| Formula | Symmetry | System | Theory | EA [eV] |
|---|---|---|---|---|
| Ga$_2$PSb | P3m1 | (11$\bar{2}$0) surface, 8.1 Å thick film | HSE12+SOC | 3.56 |
| Bi$_2$Sb$_2$Se$_3$Te$_3$ | - | neutral antimony on the tellurium site (6-fold site) in a sheet, 20-atom host supercell | LAK | 4.87 |
| double perovskite Ca$_2$CoTeO$_6$ | - | (010) surface, 8.4 Å thick film | DFT (r2SCAN) | 4.84 |
| Na$_2$TiO$_3$ | C2/c | (001) surface, 10.0 Å thick film | TASK | 0.53 |